A C interstitial in zincblende Si₀.₅Ge₀.₅ (an ordered alloy, charge +1, spin 1/2, about C2v symmetry, nucleus: Ge with 4 Si at 2.38 to 2.40 Å, 3.33 Å from the atom with the most spin, mean of 4 alike) was studied in PBEsol on HSE06 geometries (remark: sensitive to the k-mesh; rough, as it's sensitive to the k-mesh; the isotropic part lacks core polarization), where its ⁷³Ge isotropic HF parameter a equals -4.77 MHz and its anisotropic ⁷³Ge hyperfine coupling constant b (A∥ = a + 2b) equals -1.52 MHz.